Simulation summary

SeOF2 (P21/m), at 3 GPa by r²SCAN+D3(BJ) (remark: without LO-TO splitting) => top zone-centre optical mode 1030 cm^-1
chalcopyrite-type CuN₂P, -1.2% uniaxial deformation along [001] by PBEsol => total (electronic + ionic) dielectric constant 11.0